DFT results

cyclo-CH(O)CHCHCHCHCH_ads at the Ru(0001) surface by RPBE//rev-vdW-DF2 (remark: the same calculation in rev-vdW-DF2 missed its lab check) -> formation energy (against H2O(g), CH4(g) and H2(g)) 7.40 eV